Computed values

H_i near the nitrided SiO2/4H-SiC(11-20) interface (distance to interface 1 = 1.4 Å, in a-SiO2, CN(N) = 1 at q = +1, CN(Si) = 1 at q = -1) was studied in r2SCAN (remark: one site in one model; its depth differs with its charge; the same calculation in HSE06 missed its lab check), where its thermodynamic transition level ε(+1/-1) relative to the 4H-SiC valence band maximum equals 2.16 eV.
An ordered monolayer of the alcohol C12H26O (R-OH → RO* + H*, R = dodecyl, H* on a surface anion) on clean rutile GeO2(110) (molecules packed at 4.2 per nm², 3 to a cell) was studied in BEEF-vdW on rev-vdW-DF2 geometries (remark: this kind of calculation missed its lab check; sensitive to the slab's thickness; such changes were mostly too negative; protons moved, so the layer isn't quite the equation's product), where its coating-induced vacuum level shift without band bending equals -2.18 eV.
A surface Hf atom (bonded to 4 F and O, and to 2 N of the adsorbate; 0.4 Å above the adsorbate-free surface's top heavy atom) beside intact adsorbed Ta(NMe2)5 on fluorinated monoclinic HfO2(-111), with 18.3 F per nm² (coverage 0.76 per nm²) was studied in r²SCAN on r²SCAN+rVV10 geometries (remark: the surface is metastable, as it has a lower form; a bond of the surface opens), where its atoms-in-molecules (AIM) charge on Hf in the ground state equals 2.69 e and its final-state Bader charge of Hf, including the core-hole charge equals 2.82 e.
the reaction Hacac* → acac* + H* on Al/Cu-terminated η2-CuAl(001) (axes b < c < a) (Hacac: acetylacetone (enol), acac: acetylacetonate) was studied in optB88-vdW//rev-vdW-DF2 (remark: not checked against measurements), where its ΔE_rxn (species adsorbed separately) equals -0.28 eV.
An In atom (bonded to 6 O; 3.73 Å from the defect) at an O vacancy (charge 0; the missing O was bonded to 2 In and 2 Ga; nearest metals Ga at 1.7 Å, In at 1.9 Å, Ga at 2.6 Å, In at 2.7 Å and Ga at 3.6 Å) in amorphous 2:3:1 indium-gallium-zinc oxide was studied in LAK on r²SCAN geometries (remark: such values missed their lab check, which had only other elements; a learned potential made the glass), where its quadrupole coupling constant C_Q of ¹¹⁵In equals -263 MHz.
Within HSE06, an O vacancy with added 2 H near the interface of Al2O3 on GaN(0001) (0.8 Å into the amorphous Al2O3 from interface 1, the Ga face, (0001), of GaN against Al2O3) (remark: one site in one model) is found to have a net spin magnetic moment in charge state 0 of 0.00 μ_B.
Within optB86b-vdW on r²SCAN geometries, Zn diffusion by exchange with a vacancy in cubic AuAl2 in No. 225 (Al-site substitutional–vacancy pair, vacancy also on the Al site) (remark: not checked against measurements) is found to have a vacancy–solute binding energy, positive for attraction of 0.03 eV.
Within r²SCAN ΔSCF on r²SCAN+rVV10 geometries, an O atom (bonded to C, and to 2 La of the surface) of intact adsorbed acetic acid on hydroxylated hexagonal La2O3(0001), with 10.0 OH per nm² (coverage 0.83 per nm²) (remark: not checked against measurements; one of several forms of this termination; the surface is metastable, as it has a lower form; at best metastable, as a reacted form is lower; a bond of the surface opens; a little less sure, as it converged slowly) is found to have an EB(O 1s) − EB(O 1s, O bonded to C in AcOH gas) of -3.92 eV and a final-state effect on the O 1s core-electron binding energy shift from O bonded to C in gaseous AcOH of -1.96 eV.
An O atom (neighbours Ga at 1.90 Å (which has 4 O), Zn at 2.07 Å (4 O), Zn at 2.19 Å (4 O), In at 2.28 Å (5 O)) in amorphous 5:1:6 indium-gallium-zinc oxide (defect-free, melt-quenched sample 5, broadened by 1 eV, energy scale aligned to the experimental peak of ZnO) was studied in r²SCAN with a full core hole (remark: such values missed their lab check; a learned potential made the glass), where its O K-edge absorption onset at a cross section of 0.25 Mb equals 531.89 eV, its normalized first moment of the O K-edge XAS spectrum over 528–548 eV equals 538.05 eV, its 1st peak energy in O K-XANES (of 3 peaks) equals 533.7 eV, its O K-edge XAS peak position (peak 2 of 3) equals 536.3 eV and its energy position of peak 3 of 3 in the O K-edge absorption spectrum equals 541.9 eV.
rock-salt SrO with 1 Be for Sr in 16 formula units (stress-free, space group R3m, pseudocubic axes a ≤ b ≤ c) was studied in PBEsol on r²SCAN+rVV10 geometries (remark: this method missed its lab check), where its high-frequency dielectric constant along a equals 3.79, its high-frequency dielectric constant along b equals 3.79 and its c-axis electronic dielectric constant equals 3.79.
Ba on Zn's site in zinc-blende ZnS in F-43m was studied in r²SCAN with HSE06 band edges, where its zero-phonon line for electron capture in charge state +1 equals 3.03 eV, its E_rel (e⁻ capture at q = +1) equals 0.48 eV, its average phonon energy ⟨ħω⟩ for electron trapping at a defect of charge +1 equals 25 meV, its lower bound on the Huang–Rhys factor S for electron capture in charge state +1 equals 19.3, its classical ΔEb for nonradiative electron capture at charge +1 equals 3.37 eV and its 300 K emission peak width (FWHM) for capture of a CBM electron by the +1 charge state equals 0.39 eV.
SiHCl2 on CoSi(100) with mixed Co/Si termination and an iPr-amd precoverage of 1.3 per nm² (1.56 nm² cell, iPr-amd: N,N'-diisopropylacetamidinate) was studied in rev-vdW-DF2 (remark: this method missed its lab check on clean surfaces; the clean surface's cell may differ in width), where its adsorption energy relative to that on the clean surface (positive = destabilized) equals -0.25 eV.
Within LAK on r²SCAN geometries, an In atom (neighbours O at 2.08, 2.16, 2.20 and 2.29 Å; H at 1.73 Å; nearest metal In at 3.26 Å; 1.73 Å from the defect) at two interstitial H from a split H2 (charge 0; as one H on metal and a hydroxyl; the metals nearest to either H are In at 1.7 Å, Ga at 2.5 Å, In at 2.7 Å, In at 2.8 Å and In at 3.0 Å) in non-crystalline In-Ga oxide of metal composition In:Ga = 2:1 (remark: such values missed their lab check, which had only other elements; a learned potential made the glass) is found to have a quadrupole coupling constant C_Q of ¹¹⁵In of -450 MHz and an EFG asymmetry parameter η of 0.34.
Within HSE06, substitutional Si on an Hf site near the amorphous HfO2/amorphous InGa3Zn2O8 interface (within a-HfO2, 0.8 Å beyond interface 2, first shell of 6 O) (remark: one site in one model; shallow levels aren't counted) is found to have a charge state stable throughout the band gap of amorphous InGa3Zn2O8 of 0.00 e.
SiH2CH3* on Si-terminated PtSi(011) (b < a < c) at a preadsorbed F coverage of 7.6 nm⁻² (lateral cell area: 1.58 nm²) was studied in rev-vdW-DF2 (remark: this method missed its lab check on clean surfaces; the surface itself rearranges; the layer rearranges into a lower form than its reference; may include a further rebuilding of the surface), where its formation energy w.r.t. CH4(g) + SiH4(g) + H2(g) equals -0.29 eV and its adsorption energy relative to that on the clean surface (positive = destabilized) equals 0.49 eV.
Ru on the Ti site (Ru_Ti) in orthorhombic TiSi in No. 62 (element-rich limits at μi = μi(pure element) or where a vacancy formation energy reaches zero, other compounds neglected) was studied in r2SCAN (remark: not checked against measurements), where its heat of solution of bulk ruthenium at the Ti-rich limit equals 1.54 eV and its heat of solution of bulk ruthenium at the Si-rich limit equals -0.07 eV.
Within r²SCAN molecular dynamics, one impact of a neutral 15 eV Ar atom on a-Al2O3 with F (reconstructed) (θ = 0°, impact point 0.1 Å from the uppermost Al atom, impact parameter 0.84 Å to an F at +1.3 Å and 0.10 Å to an Al at 0 Å relative to the top, Ts = 0 K, depth positive below the highest host atom, negative above) (remark: one trajectory, not a mean; a learned potential made the glass) is found to have a distance from the impinging particle to its closest neighbor after 53.5 fs of simulation time of 2.05 Å, a distance from the impinging particle to its closest neighbor after 85.4 fs of simulation time of 2.66 Å, a distance from the impinging particle to its closest neighbor after 121.3 fs of simulation time of 2.60 Å, a distance from the impinging particle to its closest neighbor after 151.6 fs of simulation time of 3.12 Å and a distance from the impinging particle to its closest neighbor after 183.2 fs of simulation time of 3.66 Å.
An N atom (in C2H8N, which has no bond to the surface; bonded to 2 H and 2 C; donating 2 H bonds to O) of reacted HNMe2 (turned into C2H8N (with H from the slab, with no bond to the surface)) on (0001) face of AlN with three quarters of its outermost aluminum atoms bound to OH and the remainder to H2O (surface coverage 1.00 nm⁻²) was studied in r²SCAN on r²SCAN+rVV10 geometries (remark: the slab has an unscreened polarization field; the surface is metastable, as it has a lower form; other products may be lower), where its atoms-in-molecules (AIM) charge on N in the ground state equals -1.21 e, its final-state Bader charge of N, including the core-hole charge equals -1.23 e and its screening electrons gained by the adsorbate with the core hole (Bader count, which overstates charge transfer) equals 0.15.
Within HSE06-D3(BJ)//r²SCAN+rVV10 with a ωB97M-V cluster correction, the etch step (*O)3SiF + Cl(g) → (*O)2SiClF + *O• (Cl• breaking the Si-O back bond, from the Si side) on amorphous SiO2 with 4.1 F per nm² (at a site where one Si atom starts bonded to F at 1.56, O at 1.61, O at 1.62, O at 1.63 Å, 1.45 nm² cell) (remark: r2SCAN+rVV10 missed its lab check on barriers; one patch of a glass that a learned potential made; one site of one small amorphous model; semilocal DFT tends to lower or remove radicals' barriers; the surface is metastable, as it has a lower form) is found to have an Ea from the adsorbed state of 1.37 eV, a reverse activation barrier relative to an intermediate of 0.50 eV and an overall activation energy, taken as the largest climb from any state to a later one of 1.87 eV.
An O atom (bonded to H and P; donating an H bond to O; O-P 1.57 Å) of intact adsorbed BuPO3H2 on (001)-oriented anatase TiO2 after surface hydroxylation (4.7 × 10¹⁴ terminal OH groups/cm²) (surface coverage 0.78 nm⁻²) was studied in r²SCAN ΔSCF on r²SCAN+rVV10 geometries (remark: its lab check passed, but had no case like this; the real surface's full reconstruction is left out), where its O 1s core ionization energy (relative to the vacuum level of the surface with no adsorbate, calibrated using one experimental peak) equals 538.51 eV, its O 1s binding energy shift relative to the substrate peak equals 2.86 eV, its O 1s CLS in the initial-state approximation, relative to the substrate peak equals 0.74 eV and its O 1s core-level shift from the substrate line (final-state part only) equals 2.12 eV.
the gas-phase dissociative ionization e⁻ + CoCp(NMe3) → Co(NMe3) + Cp⁺ + 2 e⁻ was studied in B2GP-PLYP-D3(BJ)//ωB97X-D3(BJ) (remark: not checked against measurements), where its thermochemical threshold at 0 K equals 12.07 eV.
Within ωB97M-V/SMD//B3LYP-D4, Si-C scission of SiF3-CH2NH2 by F⁻ in water, modelling a low-k film before or after plasma exposure (3 additional explicit H₂O, etchant at 1 mol L⁻¹, associative reaction path) (remark: this method missed its lab check; no saddle was found, so a constrained structure stands in for it) is found to have a ΔE_elec of TS1 (Si–O formation, H transfer) vs. separated reactants of -25.4 kJ/mol.
Within HSE06, Ga on Si's site next to Zn on Si's site in diamond cubic Si in Fd-3m (net spin 1 μB at charge 0 and 0 μB at charge -1) (remark: such barriers missed their lab check, and real ones can be far lower) is found to have a classical barrier for electron capture at charge state 0 (configuration-coordinate diagram) of 1.38 eV and an Eb (Marcus), hole capture, q = -1 of 0.08 eV.
the surface reaction SiH2I2* ⟶ SiHI2* + H* over Si-terminated MnP-type RhSi (011) (b < a < c) bearing 12.6 Si per nm² of precoverage (lateral cell area: 1.58 nm²) was studied in optB88-vdW//rev-vdW-DF2 (remark: the same calculation in rev-vdW-DF2 missed its lab check on clean surfaces' barriers; the search may have missed a lower arrangement of the layer), where its reaction barrier measured from the adsorbed reactant equals 0.34 eV, its reverse barrier height, Eb,rev, from products at infinite separation on the surface equals 1.13 eV and its transition-state energy referenced to the vapor-phase reactant equals -0.41 eV.